Calculated properties

We ran HSE06 on a F(O) center in rutile tin(IV) oxide and found that its nearest-neighbour distance dNN of F (neighbour: Sn), charge +1 is 2.20 angstrom and its displacement of F from the lattice site in charge state +1 is 0.02 angstrom.

When MoF6 + H2O2 → Mo(OOH)F5 + HF (gas-phase protonolysis) is calculated with PW6B95-D3(BJ)//ωB97X-D3(BJ) (remark: the same calculation in ωB97M-V missed its lab check on activation energies), the enthalpy of activation at 298 K (singlet pathway, from separated reactants) is 49.0 kJ/mol.

When the etch step (*O)2Si(CH3)2 + HCl(g) → (*O)2SiCl(CH3) + CH4(g) (HCl replacing CH3) on amorphous SiO2 slab with 4.1 Si-bound CH3 groups per nm² of surface (at the Si that starts bonded to O at 1.64, O at 1.65, C at 1.84 and C at 1.85 Å, whose 1.84 Å bond breaks, 1.45 nm² cell) is calculated with HSE06-D3(BJ)//r2SCAN+rVV10 with a CCSD(T) cluster correction (remark: not checked against measurements; one patch of a glass that a learned potential made; one site of one small amorphous model), the initial-state adsorption energy Ead (negative for binding) is -0.28 eV.

When benzenethiol adsorbed on bare W(110) (1.13 nm² cell) is calculated with r2SCAN+rVV10, the shift in the slab cell's dipole moment caused by adsorption (positive end towards vacuum counted as positive) is 0.65 e Å, the ΔΦ is -1.05 eV, the ZPE correction to E_ads is -0.10 eV and the adsorption entropy from harmonic vibrational frequencies at 250 °C and 1 bar is -229 J/(mol K).

When the F(O)-C(O) complex in hafnium(IV) oxide (HfO2) [Pca21] (in its lowest form at each charge) is calculated with HSE06 (remark: unreliable, as a carrier is only weakly bound; not checked against measurements), the P_min (q = -3, EF at VBM), lowest principal value of the elastic dipole tensor Pij (P > 0 for expansion) is 5.4 eV, the P2 (principal elastic dipole components ordered P1 ≤ P2 ≤ P3, positive = expansive), q = -3, EF = E_VBM is 19.7 eV and the largest principal elastic dipole component, q = -3, Fermi level referenced to and set at the VBM (positive sign for lattice dilation) is 28.4 eV.

We ran ωB97M-V//ωB97X-D3(BJ) on the gas-phase insertion MoO2Cl2 + SiCl2 → MoO2(SiCl3)Cl (remark: this method missed its lab check on transition metals' reaction enthalpies; a species has a lower, rearranged form) and found that its heat of reaction ΔH at 298 K is -112.2 kJ/mol, its Gibbs free energy of the products relative to the reactants at 100 °C and 1 bar is -50.2 kJ/mol, its Gibbs free energy of the products relative to the reactants at 200 °C and 1 bar is -32.3 kJ/mol, its Gibbs free energy of the products relative to the reactants at 300 °C and 1 bar is -14.4 kJ/mol and its Gibbs free energy of the products relative to the reactants at 400 °C and 1 bar is 3.6 kJ/mol.

We ran ωB97M-V//ωB97X-D3(BJ) on the gas-phase dissociation Ru(allyl)I(CO)2⁺ → RuI(CO)2⁺ + allyl (remark: not checked against measurements) and found that its dissociation energy at 0 K is 2.95 eV.

When rutile TiO2 with 1 Ce for Ti in 8 formula units (stress-free, space group Cm, the ideal rutile cell's axes a ≤ b) is calculated with PBEsol on r2SCAN+rVV10 geometries (remark: not checked against measurements; its symmetry isn't settled), the average a-axis dynamical effective charge of oxygen is -2.84 e, the mean oxygen dynamical effective charge along the b axis is -2.84 e and the avg. O Born effective charge (BEC, cc component) is -3.58 e.

When a pair of neutral Mg and La atoms in vacuum (lowest electronic state found) is calculated with scalar-relativistic r2SCAN, the HOMO eigenvalue at an interatomic distance of 1.2 Å is -3.16 eV, the HOMO eigenvalue at an interatomic distance of 1.3 Å is -3.71 eV, the HOMO eigenvalue at an interatomic distance of 1.4 Å is -3.34 eV, the HOMO eigenvalue at an interatomic distance of 1.5 Å is -3.15 eV, the HOMO eigenvalue at an interatomic distance of 1.6 Å is -3.07 eV and the HOMO eigenvalue at an interatomic distance of 1.8 Å is -3.06 eV.

When the gas-phase dissociative ionization e⁻ + ZnCl(dmp) → ZnCl⁺ + dmp + 2 e⁻ (dmp: 3-dimethylaminopropyl) is calculated with B2GP-PLYP-D3(BJ)//ωB97X-D3(BJ) (remark: not checked against measurements), the 0 K thermochemical limit for the reaction is 12.50 eV.

When Ir(111) under 1.5% of biaxial compression is calculated with RPBE, the work function φ is 5.32 eV.

We ran r2SCAN+rVV10 on the clean (101) surface of anatase TiO2 with 1.7 O nm⁻² exchanged for F at a ratio of 2 F per O (1.16 nm² cell) (remark: from a provisional projection) and found that its mean ICOHP in the starting surface of the titanium–oxygen back bonds that remain intact, surface Ti subsequently bonded to 1 added F is -3.76 eV and its bond-averaged ICOHP for intact back bonds from surface Ti with 1 added F to neighboring O, after modification is -4.34 eV.

We ran r2SCAN+rVV10 on Sn ad-cluster of 4 atoms on Cu(111) (unreacted with the surface) (remark: this method missed its lab check; a larger cell may hold a lower, longer shape) and found that its energy of the heaped or upright form less the flat-lying form is 1.10 eV.

When a freestanding (110)-oriented monoclinic ZrO2 (P21/c) thin film with a thickness of 8 cation layers (in-plane lattice relaxed, with areas as cut, bare) is calculated with one-shot HSE06 on r2SCAN+rVV10 orbitals and geometries (remark: not checked against measurements; the k-mesh can miss a band edge), the ionisation potential averaged over the two faces is 6.94 eV, the electron affinity averaged over both surfaces is 1.51 eV and the calculated band gap Eg (counting any surface states) is 5.43 eV.

When benzene adsorbed on bare TiN(100) (coverage 0.86 per nm², intact) is calculated with r2SCAN+rVV10, the surface deformation energy is 0.04 eV, the E_def(adsorbate) is 0.00 eV, the adsorbate-surface interaction energy E_int at the adsorbed geometry is -0.82 eV and the Ec^nl contribution to E_ads is -0.46 eV.

When the first intermediate in the aqueous cleavage of the Si-O bond of Si(OSiH3)F2-OSiH3 (a cluster model of SiO2) by HF with H3O⁺ (3 further explicit waters, etchant at 1 mol/L, its parts already together, associative path; at this point: adduct) is calculated with ωB97M-V/SMD//B3LYP-D4, the Wiberg bond index of the Si–O bond to the leaving group is 0.64, the intrinsic atomic orbital (IAO) charge on the Si center is 2.00 e and the intrinsic atomic orbital (IAO) charge of the departing oxygen is -0.98 e.